Computed values

HISS run on O vacancy with added NH near the interface of SiO2 on the polar faces of 4H-SiC, 0.7 Å into the amorphous SiO2 from interface 2, the C face (000-1) of 4H-SiC against SiO2 (remark: one site in one model; one charge is only metastable; its rebonding leaves an atom further out short of a bond; the same calculation in HSE06 missed its lab check) finished: ε(0/-1) − E_VBM, 4H-SiC = 4.73 eV, ε(0/-2) − E_VBM, 4H-SiC = 4.07 eV